Calculated properties

1. CuGdI [C2/m]: r2SCAN+rVV10 calculated E_gap 0.00 eV
2. Y13La3 [Amm2]: r²SCAN La 5d PDOS at EF (states/eV/La atom) 0.88, La 4f PDOS at EF (states/eV/La atom) 0.12, Y 4d PDOS at EF (states/eV/Y atom) 0.91
3. ZnAu8Ni2 [C2/m]: r²SCAN average volume of nickel atoms by Bader partitioning 11.1 Å³, average volume of gold atoms by Bader partitioning 17.8 Å³, average volume of zinc atoms by Bader partitioning 11.3 Å³
4. YCuGa [P63/mmc]: r²SCAN width of the hyperbolic frequency range 0.00 eV, absorptive part ε2 of the interband dielectric function averaged from 800 to 2500 nm 27
5. C14H8N2O4 [Pc]: r2SCAN+rVV10 b-axis hole effective mass 1.0 m0
6. InNi2Dy4Ge4 [C2/m]: r²SCAN second-order elastic constant C11 177 GPa, second-order elastic constant C12 71.6 GPa, second-order elastic constant C13 38.9 GPa, second-order elastic constant C22 177 GPa, second-order elastic constant C23 60.9 GPa, second-order elastic constant C33 183 GPa
7. Sn2CoLa2 [C2/m]: r²SCAN n(Sn 5s) per atom summed over filled states 1.4, occupied Sn 5s band centre relative to EF -7.33 eV, n(Sn 5p) per atom summed over filled states 2.9, occupied Sn 5p band centre relative to EF -2.04 eV
8. SnGa2Au4Ca [R-3m]: r²SCAN interband imaginary permittivity ε″ at 3 eV 7.5, interband imaginary permittivity ε″ at 5 eV 4.3
9. Bi2Ti6As [P-62m]: r²SCAN ρλ figure of merit along the worst transport axis 40.8 ×10⁻¹⁶ Ω m²
10. Nb2Li6O7 [P-1]: r²SCAN electron density-of-states effective mass 1.1 m0, CB effective density of states at 300 K 2.7e+19 cm⁻³, energy distance from the lowest conduction band to the next 0.89 eV, hole effective mass 1.2 m0, DOS effective mass m*_DOS (holes) 4.5 m0, Nv at 300 K 2.4e+20 cm⁻³
11. LaCO [C2/m]: r²SCAN zz component of the O electric-field-gradient tensor in its principal axis system -0.69 ×10²¹ V/m², asymmetry parameter of the electric field gradient at O 0.29, magnitude of the O quadrupole coupling constant 0.424 MHz, highest ν_NQR(O) 0.125 MHz
12. Rh2Sc5 [C2/c]: r²SCAN n(Sc 3d) per atom summed over filled states 1.8, occupied Sc 3d band centre relative to EF -1.76 eV, n(Rh 4d) per atom summed over filled states 8.5, occupied Rh 4d band centre relative to EF -3.07 eV